{"compound": "(100) Ba2HgAsBi surface", "space_group": "No. 36", "system": "t_film = 9.5 Å", "method": "HSE06", "calculated Eg [eV]": 0.63}